First-principles data

[PBEsol+D3] ZnSe (010) [Pmmn, no. 59], 18.4 Å thick film: electron affinity χ = 4.18 eV; vs measured: ZnSe (F-43m): electron affinity = 4.1 eV
[LDA] Y3PTe2, (10-10) thin film, thickness ≈ 11 Å, indices referred to the ordered cell: N(E) within ~0.2 eV of EF = 0.605 states/eV per atom
[LDA] In3GaO6 [R-3, no. 148], substitutional Mg on the Ga site (Mg(Ga)) (site 1 of 2), 1-in-4 replacement (remark: doubtful: it includes the strain energy of another functional's geometry): substitutional energy = 0.44 eV
[r2SCAN50] Sc6ReO12 [R-3, no. 148], neutral O monovacancy (V(O)) (4-fold site), supercell size: 38 atoms: theoretical max. energy gap near EF = 5.284 eV, theoretical HOMO-LUMO energy gap ΔEHL = 5.284 eV, M_tot per cell = 4 μB, largest local spin magnetic moment μ_spin = 1.171 μB
[r2SCAN] Zr2Ru3In [P4/mmm], Ni substituting for Ru (next to 6 Ru and 8 Zr), 1 in 12: N(E) within ~0.4 eV of EF = 0.385 states/eV per atom
[PBEsol] AlSeO4F [P-1, no. 2], neutral F self-interstitial (F(i)), supercell size: 28 atoms (remark: doubtful): theoretical max. energy gap near EF = 2.562 eV
[AM05] Ru3CoRh2Al6 [Cmmm, no. 65]: volume per atom = 12.9 Å^3/atom
[r2SCAN] TiRh2Pd [P4/mmm, no. 123], neutral Ti antisite on the Pd site (Ti(Pd)), supercell size: 32 atoms: N(E) within ~0.4 eV of EF = 0.745 states/eV per atom
[TASK] Li2BaAs2 [I4/mmm, no. 139], substitutional Mg on the Li site (Mg(Li)), 1-in-18 replacement (remark: doubtful): M_tot per cell = 1 μB
[HSE12s] HfPtPd2 (100) [I4/mmm, no. 139], 5.9 Å thick film: N(E) within ~0.2 eV of EF = 0.368 states/eV per atom
[HISS] ZrTi2VN4 (11-20) [R-3m, no. 166], 6.0 Å thick film: E_vac − EF = 2.97 eV
[r2SCAN] ScGaO3 [P63cm, no. 185]: hole effective mass mh* harmonically averaged over directions = 2.167 m0
[HSE06] Hf2GaC (11-20) [R-3m, no. 166], 8.1 Å thick film: E_vac − EF = 3.26 eV
[PBEsol] Ba2TlPCl2 [P-6m2, no. 187], neutral Tl antisite on the Ba site (Tl(Ba)), supercell size: 24 atoms: M_tot per cell = 1 μB, largest local spin magnetic moment μ_spin = 0.095 μB
[HSE06] Ca6La3Al2GaN3 [C2/m, no. 12]: theoretical E_gap = 0.00 eV
[HISS] TiMo2S5Se [Cm, no. 8], two-dimensional (2D) nanosheet, thickness of 2 layers (remark: doubtful: this k-mesh is coarse for a metal): electron affinity χ = 5.92 eV